Computed values

NaLiSnBr4 (sodium lithium tin bromide) (Imma) by r2SCAN+SOC => VB spin splitting 0.00 meV, valence-band spin-splitting constant 0.00 eV Å, energy separation of the spin-split conduction bands 0.00 meV, spin-splitting strength α in the conduction band 0.00 eV Å
RbMgAuSe2 (Cmme) by r2SCAN+SOC => VB spin splitting 0.00 meV, valence-band spin-splitting constant 0.00 eV Å, energy separation of the spin-split conduction bands 0.00 meV, spin-splitting strength α in the conduction band 0.00 eV Å
MgCsAsO4 (R-3) by r2SCAN+SOC => VB spin splitting 0.00 meV, valence-band spin-splitting constant 0.00 eV Å, energy separation of the spin-split conduction bands 0.00 meV, spin-splitting strength α in the conduction band 0.00 eV Å
MoWSe2S2 (P-6m2) by r2SCAN+SOC => VB spin splitting 440 meV, energy separation of the spin-split conduction bands 3 meV
Na2PbHf3O8 (R3m) by r2SCAN+SOC => VB spin splitting 9 meV, energy separation of the spin-split conduction bands 0.00 meV
PdF4 (Fdd2) by r2SCAN+SOC => VB spin splitting 2 meV, energy separation of the spin-split conduction bands 8 meV
BiHg4Se2Cl5 (P21/c) by r2SCAN+SOC => VB spin splitting 0.00 meV, valence-band spin-splitting constant 0.00 eV Å, energy separation of the spin-split conduction bands 0.00 meV, spin-splitting strength α in the conduction band 0.00 eV Å
Sr3PbSe4 (Pmmm) by r2SCAN+SOC => VB spin splitting 0.00 meV, valence-band spin-splitting constant 0.00 eV Å, energy separation of the spin-split conduction bands 0.00 meV, spin-splitting strength α in the conduction band 0.00 eV Å